Computed values

r2SCAN+rVV10 run on orthorhombic Cd1 Se2 (Pnnm, #58) finished: bulk modulus B = 59 GPa
perturbation theory (r2SCAN) run on cubic Hg3 Sb4 Sr3 (I-43d, #220), temperature: 300, bands: hse06, carriers: electrons, doping: 19 finished: clamped-ion permittivity ε_∞ used for AMSET transport calculations = 25.1